According to r²SCAN+rVV10, the band of the Si-H stretch of SiH bonded to two Si (one mode per cell) at the reacting site after the step Cl* + H* → HCl(g) (with both atoms from the first of two neighbouring top atoms that aren't dimerised (SiH-Cl and SiH-H); each site atom also has an outer H) on otherwise H-covered Si(001)-2×1 (2.4 nm² cell) (remark: the product may have lower forms) has an average length of the bonds undergoing the stretching vibration of 1.492 Å and a bond-parallel Cartesian force constant k_∥ between the two bonded atoms of 16.2 eV/Å².